When V2Tl4O7 (No. 164) is calculated with r2SCAN, the ρ is 7.21 g cm⁻³, the E_hull (compound itself excluded from the hull) is -18 meV per atom and the cohesive energy of the solid is 4.76 eV/atom. Experimentally, V2Tl4O7 (phase not stated) has a density of 8.21 g/cm³ (292 K).
We ran r2SCAN+rVV10 on GaCsI4 (No. 23) and found that its ρ is 4.11 g cm⁻³, its E_hull (compound itself excluded from the hull) is 28 meV per atom and its cohesive energy of the solid is 2.62 eV/atom.
We ran r2SCAN on Ca2Al7Si (P4mm) and found that its ρ is 2.40 g cm⁻³, its E_hull (compound itself excluded from the hull) is 29 meV per atom, its cohesive energy of the solid is 3.62 eV/atom and its Fermi-level density of states is 0.35 per eV per atom.
We ran r2SCAN on TaUFrO6 (No. 91) and found that its ρ is 7.74 g cm⁻³ and its E_hull (compound itself excluded from the hull) is -35 meV per atom.